DFT results

| Crystal | Symmetry | Method | Remark | Energy relative to the composition-weighted average of BaBrI and PbBrI in their P-62m forms [meV atom⁻¹] |
|---|---|---|---|---|
| Ba2PbBr3I3 | P-62m | AM05 | doubtful: the cell and its end members may not have kept one structure | 10.80 |